Within HSE06@PBE, a freestanding sheet of Ga2SeTe (R3m) (3-layer) (remark: doubtful) is found to have an electron affinity (EA) of 4.5 eV.
A sheet of HfSn2S6 (C2/m) (1 layer) was studied in HSE06@PBE, where its E_vac − E_VBM equals 7.2 eV.
Within HSE06 hybrid DFT, MnZnS2 (manganese zinc sulfide) (P4/mmm) is found to have a largest local spin magnetic moment μ_spin of 4.327 μ_B.
Ba3O12Sn2SrZr2 (I4mm) was studied in DFT (PBEsol) (remark: doubtful), where its hole conductivity effective mass (directional harmonic mean) equals 1.377 m_e.
Within PW91, S incorporated on the P sublattice (SP) in B6P (R-3m) (site fraction 1/4) is found to have a M_tot per cell of 0.970 μ_B and a largest local spin magnetic moment μ_spin of 0.261 μ_B.
The (110) surface of chalcopyrite ZnGeP2 (I-42d) (9.7 Å film) was studied in SevenNet-0 (machine-learned potential), where its surface energy σ equals 0.6 J/m².
Within TPSS, the Cu-Au-Zn compound Cu5Au4Zn3 (P321) (remark: doubtful: it includes the strain energy of another functional's geometry) is found to have an E_f of 0.0 eV/atom.
Within PBEsol+D3(BJ), the (11-20) surface of CdInAlO4 (R3m) (5.0 Å film) is found to have an E_vac − E_VBM of 5.5 eV.
The (010) surface of Ru2PSb (Pmn21) (19.4 Å film) was studied in r2SCAN+SOC, where its DOS within ~0.2 eV of E_F equals 0.614 states/eV per atom.
The (11-20) surface of Ga2BAs3 (P3m1) (3.9 Å film) was studied in DFT (PBE), where its electron affinity (EA) equals 3.8 eV.
Within vdW-DF-cx, the (110) face of Ti-Ga-Al compound Ti2GaAl (Pmmm) (4.6 Å thick layer) (remark: doubtful: it includes the strain energy of another functional's geometry) is found to have a surface energy σ of 2.0 J/m².
The (010) surface of brookite TiO2 (Pbca) (4.6 Å film) was studied in DFT (PBE), where its surface energy σ equals 0.6 J/m². In experiments on TiO2 (brookite, Pbca), the mean surface energy is 1 J/m² (calorimetry).
Within r2SCAN meta-GGA, a neutral As interstitial (As_i) in InGaAs2 (indium gallium arsenide) (P-4m2) (24-atom supercell) is found to have a calculated E_gap (HOMO-LUMO) of 0.000 eV.
Within DFT (PBEsol), a freestanding sheet of SSeSn is found to have a cell parameter a of 3.720 Å, an average nearest-neighbour interatomic distance of 2.623 Å, a vertical distance between the top and bottom atoms of 3.061 Å and a mean interatomic distance between tin and its 6 nearest neighbouring atoms of 2.638 Å.
the Nb-V-Sn compound Nb2VSn (Ama2) was studied in AM05, where its cell volume per atom equals 17 Å3/atom.
Within DFT-LDA, a neutral Ga-on-P antisite (GaP) (next to 2 Al and 2 Ga) in Al5GaP3Sb3 (P1) (24-atom supercell) is found to have an average outward relaxation of the first-neighbor shell around the defect of 0.012 Å and a max. displacement of host atoms of 0.146 Å.
Within DFT-LDA, the (11-20) face of AsBGaSb (R3m) (7.6 Å thick layer) is found to have a surface energy σ of 0.9 J/m².
Within DFT (PBE), the (110) face of β-CSi (12.3 Å thick hydrogen-passivated film) is found to have an E_vac − E_VBM of 5.1 eV.
Within r2SCAN+rVV10, a freestanding sheet of CdI2-type Br2Fe (2-layer) is found to have a work function φ of 5.2 eV.
HfZr2TiO8 (hafnium zirconium titanium oxide) (Cmm2) was studied in r2SCAN meta-GGA, where its cell parameter a equals 6.764 Å, its unit-cell edge length b equals 6.774 Å and its c equals 6.356 Å.
A neutral N interstitial (N_i) in ScInN2 (scandium indium nitride) (Pm) (24-atom cell, chemical potentials of the pure elements) was studied in PET-OMat-S (machine-learned potential), where its defect formation energy equals 3.1 eV.
Sb incorporated on the As sublattice (SbAs) (site 1 of 2) in Al5As2P3 (R3m) (site fraction 1/6) was studied in r2SCAN meta-GGA, where its energy of substitution equals 1.2 eV.
Within RPBE, the (11-20) surface of AlB2P3 (P3m1) (5.1 Å film) is found to have a work function φ of 5.1 eV.
Within vdW-DF2, a neutral Si vacancy (site 3 of 3) in Si3Ge7 (R3m) (40-atom cell, Si-rich) (remark: doubtful: it includes the strain energy of another functional's geometry) is found to have a defect formation energy of 0.7 eV.